formula; symmetry; case; method; result
double perovskite Cs2AgInBr6; -; Se_Br center, x_Se = 8.33%; PBEsol; "net spin moment of the cell 1 μB; largest spin moment on one atom 0.354 μB"
(11-20)-oriented ordered Hg0.5Zn0.5S surface; P3m1, no. 156; 4.0 Å thick film; HSE06@PBE; ionization potential 6.86 eV
NbW3S8; Cm, no. 8; -; r2SCAN+D3(BJ); "lattice constant a 11.15 Å; lattice constant b 6.440 Å; lattice constant c 6.317 Å; density 6.896 g/cm³; mean distance to the nearest neighbour 2.410 Å; β of the conventional cell 107.0 °"
Ta2NbN3; P-62m, no. 189; -; PBEsol; density of states within about 0.4 eV of the Fermi level 0.111 states/eV per atom
PtS2; P-3m1, no. 164; ultrathin sheet, 2-layer-thick film; optB88-vdW; mean electron effective mass 0.37 electron masses
ordered Hf0.75Zr0.25O2; Pmm2, no. 25; Zr_Hf⁰ center (site 1 of 2), 48 atoms per supercell, pure elements as reference; r2SCAN; formation energy 0.10 eV
CdAs2; I4122; neutral As interstitial, 24-atom cell, As-rich; SevenNet-l3i5 (machine-learned potential); formation energy 0.80 eV
MgHgSeTe; R3m; -; SevenNet-0 (machine-learned potential); bulk modulus 38 GPa